Relaxed structures from a DFT study of a free-standing (112) film of 12 cation layers cut from tetragonal (P42/nmc) ZrO2; indexed on a 3.6 × 3.6 × 5.2 Å cell, bare

They can include metastable forms, forms that only their symmetry keeps from distorting, and reference structures, such as a clean host or a free molecule. Many lattices were held, and may come from another functional. Learned potentials proposed many of the starting structures, and made any amorphous part.

A film (48 O and 24 Zr atoms), relaxed in r2SCAN+rVV10:
72
Lattice="5.0837 0 0 0 7.2749 0 0 0 34.5" pbc="T T F"
O 1.323 2.043 7.011
O 4.168 4.959 7.049
O 3.78 2.158 7.209
Zr 2.515 0.462 7.445
Zr 2.606 3.827 7.483
O 1.663 5.831 7.55
O 4.315 0.063 8.372
Zr 5.077 2.027 8.787
Zr 5.055 5.499 8.813
O 1.266 3.715 9.118
O 1.782 0.855 9.228
O 3.786 3.788 9.241
O 1.267 5.851 10.621
O 4.367 1.448 10.667
O 3.807 5.957 10.764
Zr 2.512 4.15 10.929
Zr 2.554 0.342 11.084
O 1.825 2.32 11.526
O 4.365 3.825 11.995
Zr 5.073 5.779 12.476
Zr 5.079 2.026 12.605
O 1.275 0.177 12.777
O 3.814 0.31 12.881
O 1.831 4.718 12.851
O 1.271 2.353 14.299
O 4.385 5.228 14.328
O 3.815 2.478 14.425
Zr 2.535 0.643 14.568
Zr 2.542 4.156 14.687
O 1.846 6.114 15.205
O 4.384 0.337 15.642
Zr 5.079 2.297 16.153
Zr 5.082 5.812 16.279
O 1.276 3.97 16.415
O 1.844 1.229 16.508
O 3.815 4.102 16.536
O 4.385 1.734 17.99
O 1.272 6.137 17.962
O 3.818 6.269 18.082
Zr 2.539 4.428 18.217
Zr 2.537 0.666 18.345
O 1.841 2.628 18.853
O 4.388 4.125 19.291
Zr 5.083 6.082 19.811
Zr 5.078 2.321 19.929
O 1.273 0.486 20.072
O 3.814 0.611 20.199
O 1.843 5.011 20.169
O 1.273 2.654 21.616
O 4.372 5.52 21.646
O 3.818 2.787 21.72
Zr 2.537 0.936 21.892
Zr 2.532 4.459 22.021
O 1.823 6.413 22.501
O 4.369 0.642 22.97
Zr 0.012 2.62 23.412
Zr 5.055 6.086 23.569
O 1.265 4.282 23.733
O 1.827 1.516 23.83
O 3.809 4.387 23.877
O 4.326 2.108 25.269
O 1.245 6.452 25.256
O 3.81 6.524 25.38
Zr 2.538 0.938 25.709
Zr 2.514 4.74 25.685
O 1.774 2.902 26.123
O 4.21 4.408 26.944
Zr 0.066 6.413 27.015
Zr 5.06 2.503 27.052
O 1.241 0.806 27.287
O 1.63 5.281 27.448
O 3.869 0.922 27.489
